{"compound": "amorphous multicomponent oxide with In, Ga and Zn cations in a mole ratio of 5:1:6", "system": "O atom (bonded to 2 In and 1 Zn; 3.64 Å from the defect) at an O vacancy (charge 0; the missing O was bonded to 3 In and 1 Zn; nearest metals Zn at 1.6 Å, In at 2.1 Å, In at 2.3 Å, In at 2.8 Å and In at 2.9 Å)", "method": "HSE06 on r2SCAN geometries", "remark": "such values missed their lab check; a learned potential made the glass", "oxygen-17 quadrupolar coupling C_Q [MHz]": 4.68}
{"compound": "TaSi2(10-12) slab with one Nb atom substituted at the Ta site 1.2 Å below its Si-terminated surface", "method": "rev-vdW-DF2", "Nb z-coordinate relative to the top atoms of the clean slab (positive towards vacuum) [Å]": -1.20, "off-centre displacement of the niobium atom [Å]": 0.02, "nearest Nb–Si separation [Å]": 2.57, "nearest Nb–Ta separation [Å]": 3.20, "Bader effective charge of Nb [e]": 0.80, "maximum relaxation distance of any host atom [Å]": 0.02}
{"compound": "hydrogen-terminated germanium (110) with one Ge-H bond per top-layer atom", "system": "etch step (*Ge)(*GeH)2Ge• + SF4(g) → (*Ge)(*GeH)2GeF + SF3(g) (the dangling bond taking F from SF4), simulation cell of 1.36 nm²", "method": "r2SCAN+rVV10", "remark": "a structure isn't fully relaxed", "ZPE contribution to the overall reaction energy (reactants and products both separated) [eV]": -0.06}
{"compound": "Ti_Co in CoSi2(110) (Co/Si-terminated, site depth 1.9 Å)", "system": "titanium relaxes away from the ideal site", "method": "r2SCAN+rVV10 on rescaled rev-vdW-DF2 geometries", "remark": "the same calculation in rev-vdW-DF2 missed its lab check on pure metals; metastable, as the impurity lies lower away from the site", "substitution energy ΔE_sub (Ti source: solid Ti, Co sink: bulk ferromagnetic Co) [eV]": 1.12}
{"compound": "HfO2", "space_group": "Pca21, orthorhombic", "system": "(F_O–Y_Hf) defect complex, charge +1, spin 1/2, on the O site with 3 Hf at a mean 2.10 Å, about C1 symmetry, nucleus: Hf with 7 O at 2.04 to 2.22 Å, 2.17 Å from the atom with the most spin", "method": "r2SCAN on HSE06 geometries", "remark": "the electron may be partly the host's own", "net unpaired spin inside the atomic Voronoi polyhedron [electrons]": -0.016}
{"compound": "hexagonal La2O3", "space_group": "P-3m1, trigonal", "system": "(Al_La–Hf_La) defect complex, minimum-energy configuration at every charge state", "method": "r²SCAN", "remark": "not checked against measurements", "relaxation volume ΔV_rel of the +1 charge state, Fermi energy at the valence band edge [Å³]": -10.2, "relaxation volume of the defect with charge +1, electron chemical potential at the CBM [Å³]": -9.9, "strain derivative of the defect formation energy, dE_f/dε, for biaxial tension in the (001) plane, q = +1, E_F at the VBM [meV/%]": 417, "dE_f/dε for uniaxial stress ∥ [100] (ε > 0 in tension, q = +1, E_F = E_VBM, min. over orientations) [meV/%]": 69, "upper limit over orientations of the formation energy vs. tensile strain slope, uniaxial stress along [100], charge +1, Fermi energy at the valence band edge [meV/%]": 87}
{"compound": "gaseous MoO(CH2SiH2CH2SiH2F)F3", "method": "ωB97X-D3(BJ)", "permanent electric dipole moment (μ) [D]": 3.57}
{"compound": "4H-SiC", "space_group": "P63mc", "system": "Ga on Si's site next to Sc on Si's site, in its lowest form at each charge", "method": "DD-r2SCAN", "remark": "the spin is unsure; not checked against measurements", "acceptor ionization energy (0/−) [eV]": 0.52, "pressure coefficient of the (0/-1) transition level relative to the valence band maximum [meV/GPa]": 3, "pressure coefficient of E_C − ε(0/-1) [meV/GPa]": 0}
{"compound": "CuAl2", "space_group": "I4/mcm", "system": "Mn-H pair (Mn on Cu's site and interstitial H), θ phase structure, 96-site supercell, 3.39 Å apart, sharing 1 host neighbour, H beside 2 Al", "method": "PBEsol on rescaled r2SCAN geometries", "remark": "not checked against measurements; the functionals find different magnetic states", "binding energy (positive for attraction) [eV]": 0.049}
{"compound": "RhAl", "space_group": "Pm-3m", "system": "in shear on (110) along [001], other stresses relaxed", "method": "RPBE", "remark": "the same calculation in r2SCAN missed its lab check; in r2SCAN an instability sets in before the peak", "τ_ideal (true shear stress, first peak) [GPa]": 14.5}
{"compound": "MgO", "space_group": "Fm-3m, cubic", "system": "(F_O–Sc_Mg) defect complex, charge 0, spin 1, about Cs symmetry, nucleus: O with 5 Mg at 2.02 to 2.14 Å and 1 Sc at 2.19 Å, 2.19 Å from the atom with the most spin, mean of 2 alike", "method": "HSE", "remark": "the ground state is unsure", "¹⁷O hyperfine coupling (A_xx + A_yy + A_zz)/3 [MHz]": -24.0, "¹⁷O anisotropic hfi parameter (A∥ − a)/2 [MHz]": -3.08, "¹⁷O NQCC [MHz]": -0.89, "EFG asymmetry parameter η": 0.45, "net unpaired spin inside the atomic Voronoi polyhedron [electrons]": 0.060, "net s-electron spin within the atom's projector augmented-wave sphere [electrons]": 0.005}
{"compound": "clean Nb(110) single-crystal surface", "system": "ordered monolayer of the amine C8H19N (R-NH2 → RNH2*, R = octyl), surface density 5.21 molecules per nm², 2 in each cell", "method": "rev-vdW-DF2", "number of gauche defects in the tails [per cell]": 0, "mean number of surface anchoring bonds [per molecule]": 1, "avg. bond length, adsorbate N to substrate Nb [Å]": 2.39}
{"compound": "Si(111) with one F bonded to every outermost Si atom", "system": "etch step (*Si)3SiF + NF3(g) → (*Si)2SiF2 + *Si(NF2) (NF3 breaking the Si-Si back bond), surface area of 1.15 nm² per cell", "method": "r2SCAN+rVV10", "remark": "a ligand bridges two atoms, which the equation doesn't show; other bonds change too", "difference in zero-point vibrational energy between the product and the separated reactants [eV]": 0.00}
{"compound": "Si–N bond cleavage by aqueous OH⁻ in the silicon nitride cluster model Si(NH2)3-NH2", "system": "1 extra explicit H2O, 1 M etchant, associative mechanism", "method": "r2SCAN-D4/SMD//B3LYP-D4", "remark": "this method missed its lab check; with so few waters the separated reactants lie too high, so the etchant seems too reactive", "relative Gibbs energy of TS1 (Si-O formation, 25 °C, separated reactants taken as zero) [kJ mol⁻¹]": 61.0, "Gibbs free energy of the first intermediate (adduct) relative to the separated reactants at 25 °C [kJ mol⁻¹]": 30.4, "G_rel of intermediate 2 (adduct, 25 °C, reference: reactants at infinite separation) [kJ mol⁻¹]": 20.9, "G(INT3, adduct) − G(separated reactants) at 25 °C [kJ mol⁻¹]": 17.6, "free energy of the third transition state (Si-N bond breaking) with respect to the isolated reactants at 25 °C [kJ mol⁻¹]": 32.1, "ΔG_PC relative to isolated reactants (T = 25 °C) [kJ mol⁻¹]": -38.7}
{"compound": "[MoO(C2O4)(OH)(H2O)2](aq)", "system": "distorted octahedral, doublet, ligand bound by 2 carboxyl O; ligand, in any protonation state: oxalate", "method": "ωB97M-V/SMD//B3LYP-D4 with no outer waters", "highest occupied orbital eigenvalue ε_H [eV]": -9.365, "LUMO level (possibly a diffuse orbital) [eV]": -0.605, "implicit-solvent free energy of solvation [kJ mol⁻¹]": -198.4, "total dipole μ_tot [D]": 17.81}
{"compound": "Co substituting for W at the coincidence interface of tetragonal WSi2(110) with Si-terminated 3C-SiC(111)", "system": "one solute atom per 0.71 nm², matched at 4:9 surface cells, rotated by 0.2°, SiC strained by -1.7% and -2.5%", "method": "GGA-PBEsol", "remark": "the same calculation in r2SCAN missed its lab check; an idealized interface, with no sites tried inside the SiC", "Rice-Wang change in work of separation per solute atom, solute on the WSi2 fracture surface (negative if embrittling) [eV]": -0.81}
{"compound": "Al diffusion along the Σ3 (112)[1-10] symmetric tilt grain boundary in fcc Ir", "method": "r²SCAN", "remark": "this method missed its lab check; may depend on the cell's width", "diffusion barrier of the Al interstitial or interstitialcy along [11-1] [eV]": 3.03}
{"compound": "cubic Y2O3", "system": "(Ge_Y–Si_Y) defect complex, charge state +2, at the Y site coordinated by 6 O at 2.25–2.33 Å", "method": "r²SCAN", "QTAIM charge of a single Y atom 3.3 Å away from the defect centre [e]": 2.22, "QTAIM charge of a single O atom 3.4 Å away from the defect centre [e]": -1.42, "QTAIM charge of a single O atom 3.5 Å away from the defect centre [e]": -1.59, "QTAIM charge of a single O atom 3.6 Å away from the defect centre [e]": -1.41, "QTAIM charge of a single O atom 4.6 Å away from the defect centre [e]": -1.42, "QTAIM charge of a single Y atom 4.7 Å away from the defect centre [e]": 2.21}
{"compound": "the gas-phase reaction Mo(N(CH3)2)4 + cyclo[OSiH2OSiH2] → Mo(OSiH2OSiH2N(CH3)2)(N(CH3)2)3", "system": "second reactant: a molecular model of a siloxane ring of two Si; surface modeled: silica", "method": "PBE0-D3(BJ)//ωB97X-D3(BJ)", "remark": "not checked against measurements; part of the path wasn't followed, so the barrier may be higher", "TS enthalpy at 298 K relative to separated reactants (singlet pathway, step 2 of 2) [kJ mol⁻¹]": -61.0}
{"compound": "monoclinic ZrO2", "system": "Cr_Zr defect, charge +1, spin 1/2, about C1 symmetry, nucleus: O with 1 Cr at 1.78 Å and 2 Zr at 2.16 to 2.21 Å, 1.78 Å from the atom with the most spin", "method": "HSE", "smallest-magnitude principal value of the ¹⁷O hyperfine tensor [MHz]": 10.5, "¹⁷O HFC principal value A_ii (second largest in magnitude) [MHz]": 19.5, "largest-magnitude principal value of the ¹⁷O hyperfine tensor [MHz]": -20.7, "core-polarization contribution to the ¹⁷O isotropic hyperfine coupling constant [MHz]": 1.28}
{"compound": "α-cristobalite SiO2(101) with a single-silanol surface concentration of 4.9 × 10¹⁴ cm⁻²", "system": "reaction O-H* + O-SiH3* → (O)2SiH2* + H2 (later ligand exchange; following O-H* + SiH3(NiPr2) → O-SiH3* + HNiPr2; the grafted Si is bonded to one O of the surface), in-plane supercell area of 1.63 nm²", "method": "HSE06-D3(BJ)//r2SCAN+rVV10", "slab ε_LUMO referenced to the vacuum level (after the step, any evolved gas removed) [eV]": -1.29}
{"compound": "Ru5 cluster adsorbed on monolayer MoTe2", "system": "most stable isomer not lying flat on the surface", "method": "r2SCAN+rVV10", "d_min(Ru-Ru) in the cluster [Å]": 2.27, "shortest interatomic distance to Te in the surface [Å]": 2.48, "q_B(cluster) [e]": -0.23, "total Hirshfeld spin moment of the cluster [μB]": 5.1, "E_adh, frozen free-cluster reference (positive = bound) [eV]": 6.14}
{"compound": "gas-phase dissociative ionization e⁻ + LaH(NEtMe)2 → La(NEtMe)2⁺ (rearranged) + H + 2 e⁻", "method": "B2GP-PLYP-D3(BJ)//ωB97X-D3(BJ)", "remark": "not checked against measurements", "thermochemical onset at 0 K [eV]": 7.23}
{"compound": "amorphous multicomponent oxide with In, Ga and Zn cations in a mole ratio of 1:3:2", "system": "Ga atom (with a share of the trapped electrons; neighbours O at 1.86, 1.87 and 1.92 Å; nearest metal Zn at 2.62 Å; 1.54 Å from the defect) at an O vacancy (charge 0; the missing O was bonded to 2 Ga and 1 Zn; nearest metals Ga at 1.5 Å, Ga at 1.5 Å, Zn at 2.0 Å, Ga at 2.9 Å and Zn at 3.5 Å)", "method": "r²SCAN", "remark": "not checked against measurements; a learned potential made the glass; with the core hole its sign may differ", "Ga 1s BE shift (initial state only) vs. mean Ga BE of the defect-free film [eV]": 0.59, "Ga 1s binding energy shift without final-state effects, relative to the same atom in the absence of the defect [eV]": 0.39}
{"compound": "Al-P co-doped m-HfO2 (P21/c), 3.12 cat% Al and 3.12 cat% P", "system": "fully relaxed Hf30AlPO64 supercell, one special quasi-random structure", "method": "r2SCAN+rVV10", "effective CN of O": 3.2, "average bond distance of O to its bonded neighbors [Å]": 2.077}
{"compound": "elementary step HI* → H* + I* on F/Rh(111) (F precoverage 11.9 nm⁻²)", "system": "in-plane cell area 1.01 nm²", "method": "optB88-vdW//rev-vdW-DF2", "remark": "the same calculation in rev-vdW-DF2 missed its lab check on clean surfaces' barriers; no saddle, as the path falls straight to the products", "proposed-path peak energy vs. separately adsorbed products [eV]": 0.56}
{"compound": "amorphous multicomponent oxide with In, Ga and Zn cations in a mole ratio of 3:2:1", "system": "Ga atom (bonded to 5 O; 2.57 Å from the defect) at an O vacancy (charge 0; the missing O was bonded to 1 In, 1 Ga and 2 Zn; nearest metals In at 1.7 Å, Zn at 1.9 Å, Zn at 2.2 Å, Ga at 2.6 Å and In at 3.6 Å)", "method": "r²SCAN", "remark": "not checked against measurements; a learned potential made the glass; includes a lasting rearrangement of the glass; with the core hole its sign may differ", "Ga 1s BE shift (initial state only) vs. mean Ga BE of the defect-free film [eV]": 0.55, "Ga 1s binding energy shift without final-state effects, relative to the same atom in the absence of the defect [eV]": 0.09}
{"compound": "the reaction Si3H8* → SiH3SiH2* + SiH3* on Ni/Si-terminated NiSi(010) (axes b < a < c)", "method": "rev-vdW-DF2", "remark": "not checked against measurements; an adsorbate has partly split; a pose with a barely broken bond is lower", "Δ_rE for separately adsorbed species [eV]": -0.98}
{"compound": "amorphous multicomponent oxide with In, Ga and Zn cations in a mole ratio of 1:4:1", "system": "In atom (with a share of the trapped electrons; neighbours O at 2.08, 2.17 and 2.19 Å; nearest metal Ga at 2.67 Å; 1.57 Å from the defect) at an O vacancy (charge 0; the missing O was bonded to 1 In, 1 Ga and 1 Zn; nearest metals Ga at 1.5 Å, In at 1.6 Å, Zn at 2.2 Å, Ga at 3.3 Å and Ga at 3.6 Å)", "method": "LAK ΔSCF on r2SCAN geometries", "remark": "not checked against measurements; a learned potential made the glass", "In 3d core-level shift (CLS) from the mean In binding energy in the pristine film [eV]": 0.11}
{"compound": "Cl loss from SiH3Cl* to give SiH3* and Cl* on the Si-terminated (10-12) facet of NbSi2 already carrying 13.7 Si adatoms per nm²", "system": "in-plane cell area 1.53 nm²", "method": "rev-vdW-DF2", "remark": "this method missed its lab check on clean surfaces' barriers; the layer has a lower arrangement that the search missed", "energy barrier for the surface reaction from the adsorbed initial state [eV]": 0.62, "E_TS relative to the gas-phase reactant [eV]": 0.23}
{"compound": "wurtzite AlN", "space_group": "P63mc", "system": "Be on Al's site next to C on N's site, charge +4, C1 symmetry, local vibrational mode: the 2nd highest of 3, shared by the defect's Be and C", "method": "r²SCAN", "¹²C→¹³C isotope shift of the harmonic frequency for the defect's C atom [cm⁻¹]": -21.3}
{"compound": "zinc-blende InP", "space_group": "F-43m, cubic", "system": "(Cd_In–Cd_In) defect complex, charge -1, spin 1/2, about C2v symmetry, nucleus: In with 4 P at 2.55 to 2.57 Å, 6.4 Å from the atom with the most spin, mean of 2 alike", "method": "DD-PBE0 on HSE06 geometries", "remark": "probably depends on the cell's size; rough, as it's sensitive to the k-mesh; the isotropic part lacks core polarization", "¹¹⁵In isotropic hyperfine constant [MHz]": -28.1, "axial hyperfine parameter b for indium-115 (with A∥ = a + 2b) [MHz]": 5.51}